{"compound": "SrO2", "space_group": "Pnma", "system": "Sr vacancy, in equilibrium with the phases into which the crystal would decompose", "method": "r2SCAN with HSE06 band edges", "remark": "further charges may be stable", "formation energy with Fermi level at valence band top (charge -2) [eV]": 4.33}
{"compound": "AgCuCdSiTe₄", "space_group": "I4̄", "system": "Sr substitutional on Ag (SrAg), growth conditions most conducive to defect formation", "method": "r2SCAN+rVV10 with HSE06 band edges", "formation energy with Fermi level at valence band top (charge +1) [eV]": 1.46, "formation energy with Fermi level at valence band top (charge 0) [eV]": 2.61}